[r2SCAN+rVV10//rev-vdW-DF2] CH3CH2I* → C2H5* + I* on Cp-precovered Rh(111) (1.9 Cp/nm²), cell cross-section 1.57 nm^2 (remark: the same calculation in rev-vdW-DF2 missed its lab check on clean surfaces' barriers; the slab's lower magnetic state isn't used; the clean surface's cell may differ in width): transition-state energy relative to that on the clean surface, both referenced to the gas phase = 0.21 eV
[r2SCAN+rVV10//rev-vdW-DF2] CO2* decomposition into CO* and O* on molybdenum (321) precovered with 9.0 CO nm⁻², cell cross-section 1.11 nm^2 (remark: the same calculation in rev-vdW-DF2 missed its lab check on clean surfaces' barriers; the layer has a lower arrangement that the search missed; the barrier may be far too high, as the path may not begin at the reactant's lowest pose; the layer rearranges into a higher form than its reference, and a lower one may exist; the search may have missed a lower arrangement of the layer): transition-state energy relative to that on the clean surface, both referenced to the gas phase = 1.39 eV
[optB88-vdW//rev-vdW-DF2] the reaction H2O* → OH* + H* on Ru(0001) precovered with 1.9 (Cp) per nm², 1.59 nm² cell (remark: the same calculation in rev-vdW-DF2 missed its lab check on clean surfaces' barriers; the clean surface's cell may differ in width): transition-state energy relative to that on the clean surface, both referenced to the gas phase = -0.08 eV
[r2SCAN+rVV10//rev-vdW-DF2] the reaction Ni(CO)4* → Ni(CO)3* + CO* on Al/Ni-terminated NiAl(110) precovered with 10.7 H per nm², 0.94 nm² cell (remark: the same calculation in rev-vdW-DF2 missed its lab check on clean surfaces' barriers; the saddle has no imaginary mode on a rigid slab; the layer rearranges into a higher form than its reference, and a lower one may exist; the clean surface was searched harder than the layer; the clean surface's value is doubtful): transition-state energy relative to that on the clean surface, both referenced to the gas phase = 1.54 eV